{"compound": "HgCd2SeTe2", "space_group": "P3m1", "system": "neutral H_i, 36-atom simulation cell, with respect to the elemental phases", "method": "PBEsol", "remark": "doubtful", "defect formation enthalpy ΔHf [eV]": 1.26}
{"compound": "AgZn4", "space_group": "Immm", "system": "(110) surface, 9.2 Å film", "method": "MGGAC", "WF [eV]": 4.56}